DFT results

With r²SCAN, we obtain for a Ga atom (bonded to 4 O; 3.92 Å from the defect) at interstitial H (charge -1; as a hydroxyl; nearest metals Ga at 2.4 Å, Ga at 2.6 Å, Zn at 2.9 Å, In at 2.9 Å and Zn at 3.0 Å) in InGaZnO₄ (amorphous) (remark: not checked against measurements; a learned potential made the glass; it may ionize in a larger cell; metals trap two of the electrons, and in HSE06 such forms are almost never as stable as charge +1; includes a lasting rearrangement of the glass; without the cell's charged background, about 0.2 eV higher per unit of positive charge; with the core hole its sign may differ) a ΔEB(Ga 1s, initial state) with respect to the pristine-film Ga average of 0.08 eV and a Ga 1s binding energy shift in the initial-state approximation, relative to the same atom without the defect of 0.01 eV.